Calculated properties

We ran DFT (r2SCAN) on an O atom (bonded to 2 Ga and 1 Zn; 3.34 Å from the defect) at an O vacancy holding two H (charge +2; as one H on metal and a hydroxyl; the missing O was bonded to 1 Ga and 2 Zn; nearest metals Ga at 2.1 Å, Zn at 2.2 Å, Zn at 2.5 Å, Zn at 3.3 Å and Ga at 3.9 Å) in underdense amorphous InGaZnO<sub>4</sub> of density 5.53 g/cm³ (remark: such values missed their lab check; a learned potential made the glass) and found that its quadrupole coupling C_Q of ¹⁷O is 4.50 MHz and its field-gradient asymmetry η is 0.49.